Computed values

[SG4] Cd2PtPd2S8 (space group C2/m, monoclinic) (remark: doubtful): m_e* = 0.61 m0
[r2SCAN meta-GGA] FeAg2GeSe4 (space group Pmn2_1, orthorhombic) (remark: not the ground state): m_e* = 0.09 m0
[DFT (PBEsol)] MnGeF4 (space group C2/c, monoclinic): m_e* = 1.29 m0
[DFT (PBEsol)] Mg3ZnSeTe3 (space group P3m1): m_e* = 0.14 m0
[WC] InGaS3 (space group P61): m_e* = 0.22 m0
[OFR2] SnHgLi2S2Te2 (space group C2, monoclinic): m_e* = 0.25 m0
[DFT (PBEsol)] Ga2In2GeO8 (space group C2/m, monoclinic), -3% (001) biaxial strain: m_e* = 0.25 m0
[r2SCAN+D3(BJ)] C3Br3N3 (space group C2/c), on the lattice of C3Cl3N3: m_e* = 1.52 m0
[r2SCAN meta-GGA] GaHgCdCuSe4 (space group I-4, tetragonal) (remark: doubtful: the gap is so narrow that the bands may be inverted): m_e* = 0.03 m0
[DFT (PBEsol)] Ga2Al2BaO7 (space group P6_3/m, hexagonal): m_e* = 0.36 m0
[DFT (PBEsol)] Mg2CdS2Te (space group Cmc21): m_e* = 0.19 m0
[DFT (PBEsol)] Y2C3N6 (space group C2/m, monoclinic): m_e* = 0.78 m0
[PBEsol+U] ScAgS2O8 (space group C2/m): m_e* = 2.20 m0
[r2SCAN meta-GGA] willemite-II Si3N4 (space group I-43d): m_e* = 0.60 m0; vs observed: Si3N4 (amorphous): electron mass = 0.5 m_e (film, approximate value)
[vdW-DF-C09] HP1-silicon disulfide (space group P2_1/c, monoclinic): m_e* = 0.51 m0
[WC] Sn3TiS7Se (space group R3m, rhombohedral), under uniaxial strain of +2% in the [0001] direction, other dimensions fixed: m_e* = 0.66 m0
[DFT (PBEsol)] ZnLiNaTe2 (space group P3m1, trigonal): m_e* = 0.11 m0
[DFT (PBEsol)] silver aluminum selenide (space group Pna2_1, orthorhombic): m_e* = 0.12 m0
[DFT (PBEsol)] SrAg2GeS4 (space group Pmn21), +1.5% biaxial strain in the (100) plane: m_e* = 0.20 m0
[DFT (PBEsol)] PtPd2Y3Li3Si3 (space group Imm2, orthorhombic) (remark: doubtful): m_e* = 0.76 m0
[r2SCAN meta-GGA] VNbHf2O8F2 (space group Cm, monoclinic) (remark: doubtful): m_e* = 1.79 m0
[r2SCAN+D3(BJ)] C4H5N3O2 (space group P1, triclinic), uniaxial strain ε = +2% along [010] (remark: doubtful): m_e* = 3.49 m0
[DFT (PBEsol)] InZnPSe (space group R3m, rhombohedral): m_e* = 0.07 m0
[r2SCAN meta-GGA] BaGe3Te4 (space group Pm, monoclinic), +0.75% (100) biaxial strain: m_e* = 0.33 m0